First-principles data

Formula & System & Method & Remark & Initial-state energy relative to the isolated neutral passivated site and gas-phase HF [eV] & Energy of the transition state with respect to a lone neutral passivated site and a free HF molecule [eV] & Reaction energy ΔEr with non-interacting reactants and non-interacting products [eV] \\
\hline
a Si dangling bond (backed by two O and one Si) near the interface of SiO2 on Si(111) & 1.4 Å into the amorphous SiO2 from interface 1, total charge 0, reaction: Si-H + HF → Si-F + H2 & RPBE & one path at one site in one model; not checked against measurements & 0.32 & 1.29 & -1.22 \\